| compound | space group | system | method | result |
|---|---|---|---|---|
| LiBaH3 | Pm-3m | (211) surface | r²SCAN | surface energy 0.7 J m-2 |
| In₂TeO₅ | P1̄ | - | r²SCAN+rVV10 | mass per unit volume 6.71 g/cc; E_hull (compound itself excluded from the hull) 124 meV/atom; atomization energy per atom 4.27 eV atom⁻¹ |